Task: estimate the DFT (LDA) result for P substituting for S (next to 1 Hg and 3 Zn) in CdHgZn2S4 in R3m (6.25% P) (remark: doubtful).
Answer: net spin magnetisation per cell 0.310 Bohr magnetons and largest local spin magnetic moment μ_spin 0.065 Bohr magnetons

Task: estimate the DFT (LDA) result for a neutral indium vacancy defect (v_{In}) in Al3 In1 P4 in P3m1, trigonal (32-atom cell) (remark: doubtful: the moment doesn't fit the electron count, so bands are partly filled on this k-mesh).
Answer: net spin magnetisation per cell 0.899 Bohr magnetons and largest local spin magnetic moment μ_spin 0.598 Bohr magnetons

Task: estimate the optB88-vdW result for a molybdenum substitutional on tantalum (Mo_{Ta}) (site 1 of 2) in O8 Sc1 Ta2 Y1 in P2, monoclinic (1 in 4).
Answer: net spin magnetisation per cell 1 Bohr magnetons and largest local spin magnetic moment μ_spin 0.718 Bohr magnetons

Task: estimate the DFT-PBEsol result for a neutral nitrogen vacancy defect (v_{N}) in gamma-Si₃N₄ in Fd3̄m, cubic (28-atom cell) (remark: doubtful).
Answer: net spin magnetisation per cell 0.304 Bohr magnetons and largest local spin magnetic moment μ_spin 0.093 Bohr magnetons

Task: estimate the DFT-PBE result for neutral lithium at an interstitial site (Liᵢ) in M'-YTaO₄ in P2/c, monoclinic (24-atom cell).
Answer: net spin magnetisation per cell 0.995 Bohr magnetons and largest local spin magnetic moment μ_spin 0.305 Bohr magnetons

Q: What does WC give for a bromine substitutional on selenium (Br_{Se}) in a sheet of In2 S1 Se1 (1 in 9) (remark: doubtful)?
A: The net spin magnetisation per cell is 0.071 Bohr magnetons and the largest local spin magnetic moment μ_spin is 0.003 Bohr magnetons.

Task: estimate the PBE+D3(BJ) result for a vanadium substitutional on niobium in Hf1 Nb1 S4 in P3̄m1, trigonal (1 in 4) (remark: doubtful).
Answer: net spin magnetisation per cell 2.402 Bohr magnetons

Task: estimate the DFT-PBEsol result for a vanadium substitutional on germanium in Ge1 O4 Sn1 in Cmmm, orthorhombic (1 in 4).
Answer: net spin magnetisation per cell 1 Bohr magnetons and largest local spin magnetic moment μ_spin 0.944 Bohr magnetons

Q: What does PBE+D3(BJ) give for a selenium substitutional on iodine (Se_{I}) (site 1 of 3) in I6 Pb2 Sn1 in P3̄m1, trigonal (1 in 24)?
A: The net spin magnetisation per cell is 0.993 Bohr magnetons and the largest local spin magnetic moment μ_spin is 0.249 Bohr magnetons.

Task: estimate the DFT-PBEsol result for a gallium substitutional on titanium (Ga_{Ti}) in a sheet of Cl2 P2 Ti1 Zr1 (1 in 6).
Answer: net spin magnetisation per cell 1 Bohr magnetons and largest local spin magnetic moment μ_spin 0.099 Bohr magnetons

Q: What does PBE+D3 give for a nitrogen substitutional on oxygen (N_{O}) (site 5 of 6) in O4 Si1 Sn1 in P2, monoclinic (8.33% N)?
A: The net spin magnetisation per cell is 1 Bohr magnetons and the largest local spin magnetic moment μ_spin is 0.743 Bohr magnetons.

Task: estimate the DFT-r2SCAN result for a neutral germanium vacancy defect (v_{Ge}) in Ge1 Si2 in C2/m, monoclinic (36-atom cell) (remark: doubtful).
Answer: net spin magnetisation per cell 0.327 Bohr magnetons and largest local spin magnetic moment μ_spin 0.085 Bohr magnetons

Q: What does DFT-PBE give for Bi substituting for Si in SnSiS2Se2 in C2 (under +3% of biaxial strain in the (001) plane ({110} on the underlying tetragonal axes), 1 in 5)?
A: The net spin magnetisation per cell is 1 Bohr magnetons and the largest local spin magnetic moment μ_spin is 0.267 Bohr magnetons.

Q: What does DFT (LDA) give for Mn substituting for Sc (site 3 of 3) in Sc7AlN8 in Cmmm (1 in 14) (remark: doubtful: the moment doesn't fit the electron count, so bands are partly filled on this k-mesh)?
A: The net spin magnetisation per cell is 2.223 Bohr magnetons and the largest local spin magnetic moment μ_spin is 2.138 Bohr magnetons.

Task: estimate the DFT (LDA) result for C substituting for N in Ge3N4 in I-43d (12.5% C) (remark: doubtful).
Answer: net spin magnetisation per cell 0.000 Bohr magnetons and largest local spin magnetic moment μ_spin 0.000 Bohr magnetons

Q: What does vdW-DF-cx give for As substituting for S in RbLaS2 in R-3m (1 in 14)?
A: The net spin magnetisation per cell is 1 Bohr magnetons and the largest local spin magnetic moment μ_spin is 0.583 Bohr magnetons.

Task: estimate the DFT-PBEsol result for a silicon substitutional on gallium (Si_{Ga}) (site 1 of 5) in Ga5 In1 P1 Sb5 in Pmm2, orthorhombic (10% Si) (remark: doubtful).
Answer: net spin magnetisation per cell 0.375 Bohr magnetons and largest local spin magnetic moment μ_spin 0.054 Bohr magnetons

Task: estimate the DFT-PBE result for a neutral magnesium vacancy defect (v_{Mg}) in half-Heusler LiMgAs (48-atom cell) (remark: doubtful: the moment doesn't fit the electron count, so bands are partly filled on this k-mesh).
Answer: net spin magnetisation per cell 0.887 Bohr magnetons and largest local spin magnetic moment μ_spin 0.055 Bohr magnetons

Task: estimate the DFT-PBE result for a lead substitutional on gallium (Pb_{Ga}) (site 3 of 3) in Al1 As2 Ga3 P2 in P1, triclinic (1 in 12) (remark: doubtful: the moment doesn't fit the electron count, so bands are partly filled on this k-mesh).
Answer: net spin magnetisation per cell 0.553 Bohr magnetons and largest local spin magnetic moment μ_spin 0.049 Bohr magnetons

Q: What does DFT (LDA) give for Te substituting for Br in Cs3Rb3Cl3IBr2 in Cmm2 (1 in 6)?
A: The net spin magnetisation per cell is 1 Bohr magnetons and the largest local spin magnetic moment μ_spin is 0.804 Bohr magnetons.

Q: What does DFT (LDA) give for a neutral aluminum vacancy defect (v_{Al}) in zincblende AlAs (54-atom cell) (remark: doubtful: the moment doesn't fit the electron count, so bands are partly filled on this k-mesh)?
A: The net spin magnetisation per cell is 1.248 Bohr magnetons and the largest local spin magnetic moment μ_spin is 0.105 Bohr magnetons.

Task: estimate the r2SCAN+D3(BJ) result for a neutral Mo vacancy (site 1 of 2) in W2Mo2S5Se3 in P3m1 (36-atom cell) (remark: doubtful: the moment doesn't fit the electron count, so bands are partly filled on this k-mesh).
Answer: net spin magnetisation per cell 1.353 Bohr magnetons and largest local spin magnetic moment μ_spin 0.148 Bohr magnetons

Task: estimate the PBE+D3 result for neutral aluminum on the phosphorus site (Al_{P}) (site 5 of 6) in Al5 Ga1 P6 in P3m1, trigonal (36-atom cell) (remark: doubtful).
Answer: net spin magnetisation per cell 0.253 Bohr magnetons and largest local spin magnetic moment μ_spin 0.083 Bohr magnetons

Q: What does PBE+D3(BJ) give for a neutral germanium vacancy defect (v_{Ge}) in Ge1 Mg2 N4 Si1 in P2₁, monoclinic (32-atom cell) (remark: doubtful: the moment doesn't fit the electron count, so bands are partly filled on this k-mesh)?
A: The net spin magnetisation per cell is 2.959 Bohr magnetons and the largest local spin magnetic moment μ_spin is 0.734 Bohr magnetons.

Task: estimate the DFT-r2SCAN result for a neutral germanium vacancy defect (v_{Ge}) (site 2 of 2) in Ge2 Hf1 O8 Zr1 in I4̄, tetragonal (24-atom cell).
Answer: net spin magnetisation per cell 4 Bohr magnetons and largest local spin magnetic moment μ_spin 0.668 Bohr magnetons

Task: estimate the optB88-vdW result for Ge substituting for P in hexagonal Li3P in P63/mmc (under +2% of biaxial strain in the (0001) plane, 12.5% Ge) (remark: doubtful).
Answer: net spin magnetisation per cell 0.004 Bohr magnetons and largest local spin magnetic moment μ_spin 0.002 Bohr magnetons

Q: What does DFT-r2SCAN give for a bismuth substitutional on germanium (Bi_{Ge}) (site 1 of 3) in Ge3 O8 Si1 in Pmmm, orthorhombic (1 in 9) (remark: doubtful)?
A: The net spin magnetisation per cell is 0.332 Bohr magnetons and the largest local spin magnetic moment μ_spin is 0.082 Bohr magnetons.

Task: estimate the DFT-PBEsol result for a nitrogen substitutional on oxygen (N_{O}) in Ge1 O6 Sr2 Ti1 in Fm3̄m, cubic (1 in 24).
Answer: net spin magnetisation per cell 1 Bohr magnetons and largest local spin magnetic moment μ_spin 0.407 Bohr magnetons

Q: What does DFT-PBE give for a neutral yttrium vacancy defect (v_{Y}) in In1 N4 Sc2 Y1 in R3m, rhombohedral (32-atom cell) (remark: doubtful)?
A: The net spin magnetisation per cell is 0.003 Bohr magnetons and the largest local spin magnetic moment μ_spin is 0.001 Bohr magnetons.

Task: estimate the DFT-r2SCAN result for Cu substituting for Zn in MgCd2ZnS4 in P3m1 (1 in 4) (remark: doubtful: the moment doesn't fit the electron count, so bands are partly filled on this k-mesh).
Answer: net spin magnetisation per cell 0.885 Bohr magnetons and largest local spin magnetic moment μ_spin 0.366 Bohr magnetons

Task: estimate the r2SCAN+D3(BJ) result for a tellurium substitutional on bromine (Te_{Br}) (site 3 of 3) in Br4 Nb1 in C2/m, monoclinic (4.17% Te).
Answer: net spin magnetisation per cell 1 Bohr magnetons and largest local spin magnetic moment μ_spin 0.802 Bohr magnetons

Q: What does DFT (LDA) give for a neutral phosphorus vacancy defect (v_{P}) in B2 N1 P1 in R3m, rhombohedral (52-atom cell) (remark: doubtful)?
A: The net spin magnetisation per cell is 1 Bohr magnetons.